Simulation summary

Q: What does r²SCAN+rVV10 give for Ba6Sb2PBr3 [C2/m]?
A: The nearest-neighbour Ba–P distance is 3.20 Å, the nearest-neighbour Ba–Sb distance is 3.39 Å and the nearest-neighbour Ba–Br distance is 3.47 Å.

Task: estimate the r²SCAN+U result for Tl2AgCu2F7 [I4/mmm].
Answer: nearest-neighbour Cu–F distance 1.88 Å, nearest-neighbour Ag–F distance 2.75 Å and nearest-neighbour Tl–F distance 2.84 Å

Task: estimate the r²SCAN result for V6Mo5Rh [Immm].
Answer: nearest-neighbour V–Mo distance 2.62 Å and nearest-neighbour V–Rh distance 2.65 Å

Task: estimate the r²SCAN+rVV10 result for C14H13N3OS [P-1].
Answer: nearest-neighbour H–N distance 1.02 Å, nearest-neighbour C–H distance 1.08 Å, nearest-neighbour C–O distance 1.23 Å, nearest-neighbour C–N distance 1.32 Å, C–C nearest-neighbor distance 1.38 Å and nearest-neighbour C–S distance 1.68 Å

Q: What does r²SCAN give for AgPdYLa [F-43m]?
A: The nearest-neighbour La–Pd distance is 3.17 Å, the nearest-neighbour Y–Ag distance is 3.17 Å and the nearest-neighbour Y–Pd distance is 3.17 Å.

Task: estimate the r²SCAN result for Ni6Sc2B [Fm-3m].
Answer: nearest-neighbour Ni–B distance 1.96 Å and nearest-neighbour Sc–Ni distance 2.66 Å

Q: What does r²SCAN+rVV10 give for ordered Cs1.5K0.5InCl3 [C2/m]?
A: The nearest-neighbour K–Cl distance is 3.14 Å, the nearest-neighbour In–Cl distance is 3.20 Å and the nearest-neighbour Cs–Cl distance is 3.41 Å.

Q: What does r²SCAN+rVV10 give for ordered SnSe0.2S0.8 [I4/mmm]?
A: The nearest-neighbour Sn–S distance is 2.85 Å and the nearest-neighbour Sn–Se distance is 2.91 Å.

Q: What does r²SCAN+rVV10 give for C30H36Br2N2O4 [P-1]?
A: The nearest-neighbour C–H distance is 1.08 Å, the nearest-neighbour C–O distance is 1.22 Å, the C–C nearest-neighbor distance is 1.38 Å, the nearest-neighbour C–N distance is 1.38 Å and the nearest-neighbour C–Br distance is 1.89 Å.

Task: estimate the r²SCAN result for Sn2Zn3Ru2 [Pnma].
Answer: Zn–Zn nearest-neighbor distance 2.41 Å, nearest-neighbour Ru–Sn distance 2.59 Å and nearest-neighbour Ru–Zn distance 2.59 Å

Task: estimate the r²SCAN+rVV10 result for Bi2KCl8 [Cmmm].
Answer: Cl–Cl nearest-neighbor distance 2.59 Å, nearest-neighbour Bi–Cl distance 2.72 Å and nearest-neighbour K–Cl distance 3.32 Å

Q: What does r²SCAN give for Ni4HfSc2Ge2Si2 [Immm]?
A: The nearest-neighbour Ni–Si distance is 2.34 Å, the nearest-neighbour Ni–Ge distance is 2.41 Å, the nearest-neighbour Hf–Ge distance is 2.72 Å and the nearest-neighbour Sc–Ni distance is 2.74 Å.

Q: What does r²SCAN+rVV10 give for ThH2Br2 [R-3m]?
A: The nearest-neighbour Th–H distance is 2.27 Å and the nearest-neighbour H–Br distance is 2.65 Å.

Task: estimate the r²SCAN+rVV10 result for tin(II) iodide (SnI2) [C2/m].
Answer: nearest-neighbour Sn–I distance 3.02 Å

Q: What does r²SCAN+U+rVV10 give for NiSn2F6 [P-3]?
A: The nearest-neighbour Ni–F distance is 2.03 Å and the nearest-neighbour Sn–F distance is 2.28 Å.

Task: estimate the r²SCAN result for Sr3Mg2Ga4 [C2/m].
Answer: Ga–Ga nearest-neighbor distance 2.67 Å, nearest-neighbour Mg–Ga distance 2.77 Å and nearest-neighbour Sr–Ga distance 3.25 Å

Q: What does r²SCAN give for PtCs2H4F10 [P21/c]?
A: The nearest-neighbour H–F distance is 0.96 Å, the nearest-neighbour Pt–F distance is 1.94 Å and the nearest-neighbour Cs–F distance is 3.09 Å.

Task: estimate the r²SCAN result for Y5InAl4 [P4/mmm].
Answer: nearest-neighbour Y–Al distance 3.12 Å and nearest-neighbour Y–In distance 3.24 Å

Q: What does r²SCAN give for CoFe2Si [P4mm]?
A: The nearest-neighbour Fe–Si distance is 2.39 Å, the nearest-neighbour Co–Si distance is 2.41 Å and the Fe–Fe nearest-neighbor distance is 2.44 Å.

Q: What does r²SCAN+rVV10 give for UCsTe2 [P63/mmc]?
A: The nearest-neighbour U–Te distance is 3.20 Å and the nearest-neighbour Cs–Te distance is 3.79 Å.

Task: estimate the r²SCAN result for Ga2InSr8 [C2/m].
Answer: nearest-neighbour Sr–Ga distance 3.22 Å and nearest-neighbour Sr–In distance 3.49 Å

Task: estimate the r²SCAN result for Y6NiRu [Pmc21].
Answer: nearest-neighbour Y–Ru distance 2.68 Å and nearest-neighbour Y–Ni distance 2.76 Å

Task: estimate the r²SCAN+U result for TiFeSr2O6 [Fm-3m].
Answer: nearest-neighbour Fe–O distance 1.94 Å, nearest-neighbour Ti–O distance 1.95 Å and nearest-neighbour Sr–O distance 2.75 Å

Task: estimate the r²SCAN result for In2AuNb [P4/mmm].
Answer: nearest-neighbour Au–In distance 2.98 Å and nearest-neighbour Nb–In distance 2.98 Å

Task: estimate the r²SCAN result for PaPtMnO6 [C2/c].
Answer: nearest-neighbour Mn–O distance 1.94 Å, nearest-neighbour Pt–O distance 2.02 Å and nearest-neighbour Pa–O distance 2.11 Å

Q: What does r²SCAN+rVV10 give for HgSr3Br8 [R-3m]?
A: The nearest-neighbour Hg–Br distance is 2.86 Å and the nearest-neighbour Sr–Br distance is 3.00 Å.

Q: What does r²SCAN give for Ca2BiZnO5 [Cmc21]?
A: The nearest-neighbour Zn–O distance is 1.95 Å, the nearest-neighbour Bi–O distance is 2.18 Å and the nearest-neighbour Ca–O distance is 2.31 Å.

Task: estimate the r²SCAN+U+rVV10 result for Cs3TlMn2I8 [P-3m1].
Answer: nearest-neighbour Mn–I distance 2.64 Å, nearest-neighbour Tl–I distance 3.31 Å and nearest-neighbour Cs–I distance 3.68 Å

Q: What does r²SCAN give for Pd4Cu7Au [P-3m1]?
A: The Cu–Cu nearest-neighbor distance is 2.45 Å, the nearest-neighbour Pd–Cu distance is 2.55 Å and the nearest-neighbour Cu–Au distance is 2.59 Å.

Q: What does r²SCAN give for Pt3Ge [Imma]?
A: The nearest-neighbour Pt–Ge distance is 2.42 Å.

Q: What does r²SCAN give for Pt2PdW [P4/mmm]?
A: The nearest-neighbour W–Pt distance is 2.72 Å and the Pd–Pd nearest-neighbor distance is 2.78 Å.

Q: What does r²SCAN+rVV10 give for MgKSbTe3 [P21/m]?
A: The nearest-neighbour Mg–Te distance is 2.78 Å, the nearest-neighbour Sb–Te distance is 2.85 Å and the nearest-neighbour K–Te distance is 3.56 Å.